DFT results

Crystal & Symmetry & Method & Result \\
\hline
Rb4ClF3 & Cmmm & r2SCAN+rVV10 shifted to the HSE06 gap & lowest photon energy with direct absorption coefficient α_dir ≥ 1 μm⁻¹ 6.87 eV; calculated onset–gap separation (E_onset − E_gap) 0.19 eV; lowest photon energy with direct absorption coefficient α_dir ≥ 10 μm⁻¹ 7.96 eV; direct absorption coefficient at 589 nm 0.00 per μm; limiting efficiency of a 0.5-micrometre-thick solar cell based on the direct absorption spectrum 0.0 % \\
ZrVW & Imma & DFT (r2SCAN) & mean atomic volume 17.5 Å3/atom \\
Sc2ZrN & Immm & DFT (r2SCAN) & n(Sc 3d) per atom summed over filled states 1.7; Sc 3d-band center vs. E_F (occupied states) -1.52 eV; n(Zr 4d) per atom summed over filled states 2.9; Zr 4d-band center vs. E_F (occupied states) -1.62 eV; n(N 2p) per atom summed over filled states 4.2; N 2p-band center vs. E_F (occupied states) -4.51 eV \\
Co(C2H8N2)(C2O4) & P-1 & r2SCAN+rVV10 & elastic modulus c45 -3.4 GPa; elastic modulus c46 4.8 GPa; elastic modulus c56 -8.3 GPa \\
Ce4TiO4Se4 & C2/m & hybrid DFT (HSE06) & calculated min. direct gap 0.81 eV \\
Cu2AuPSe4 & I-42m & DFT (r2SCAN) & zz component of the Cu electric-field-gradient tensor in its principal axis system -1.13 ×10²¹ V/m²; Cu quadrupolar asymmetry parameter η_Q 0.00; magnitude of C_Q(Cu) 6.03 MHz; highest NQR transition frequency for Cu 3.01 MHz; zz component of the P electric-field-gradient tensor in its principal axis system 0.112 ×10²¹ V/m²; P quadrupolar asymmetry parameter η_Q 0.00 \\
Sr14Sn3P12 & R3 & r2SCAN+rVV10 & energy offset between the first and second valence bands 0.08 eV \\
CeAg3Cl8 & R-3m & r2SCAN+rVV10 & Ag local moment 0.15 Bohr magnetons \\
CsMnPO3F3 & P21 & r2SCAN+U & B/G ratio 1.74; longitudinal acoustic velocity 3.96 km s⁻¹; v_t 2.26 km s⁻¹; average sound speed v_avg 2.51 km s⁻¹; Debye characteristic temperature 298 K; minimal lattice thermal conductivity (k_min) 0.75 W/mK \\
Ti5N2 & C2/c & DFT (r2SCAN) & free-carrier plasma energy without interband screening 2.07 eV; minimum Drude plasma frequency over polarization directions 1.87 eV; lowest-energy plasmon 14.04 eV; solar absorptance α_s (opaque) 45 %; fraction of daylight transmitted by a 10-nm-thick film 24 %; width of the photon-energy range with hyperbolic dispersion 0.00 eV \\
LiBeP & P4/nmm & DFT (r2SCAN) & mean Bader effective charge Q_B of Li 0.88 e; mean Bader effective charge Q_B of Be 1.61 e; mean Bader effective charge Q_B of P -2.49 e \\
TaMnAl & Imma & DFT (r2SCAN) & Mn spin moment magnitude (with SOC) 2.92 Bohr magnetons \\
Ti2Pd2Au & Cmcm & DFT (r2SCAN) & density of states at the Fermi level with spin-orbit coupling 0.70 per eV per atom \\
CaPd4P2 & P4_2/mnm & DFT (r2SCAN) & ⟨V_Bader⟩(Ca) 12.7 Å³; ⟨V_Bader⟩(Pd) 16.8 Å³; ⟨V_Bader⟩(P) 16.3 Å³ \\
Ag6CuS4 & C2 & DFT (r2SCAN) & orbital-resolved DOS at E_F for Ag 4d (eV⁻¹ per Ag atom) 0.16; orbital-resolved DOS at E_F for Cu 3d (eV⁻¹ per Cu atom) 0.49; orbital-resolved DOS at E_F for S 3p (eV⁻¹ per S atom) 0.65 \\
TiRhPd2 & P4/mmm & DFT (r2SCAN) & mean Bader effective charge Q_B of Ti 1.57 e; mean Bader effective charge Q_B of Rh -0.54 e; mean Bader effective charge Q_B of Pd -0.52 e \\